{"compound": "gas-phase abstraction pathway from Al(C2H5)3 + F to Al(CH3CH)(C2H5)2 + HF", "method": "r2SCAN-D4//ωB97X-D3(BJ)", "remark": "the same calculation in ωB97M-V missed its lab check on activation energies; the saddle lies below the separated products", "H(TS) − H(separated reactants) at 298 K on the doublet (S = 1/2) surface [kJ/mol]": -216.7}
{"compound": "MoO2I2 + H2O2 → MoO2(OOH)I + HI (gas-phase protonolysis)", "method": "r2SCAN-D4//ωB97X-D3(BJ)", "remark": "the same calculation in ωB97M-V missed its lab check on activation energies", "ΔH‡(298 K) relative to separated reactants on the singlet surface [kJ/mol]": 22.0}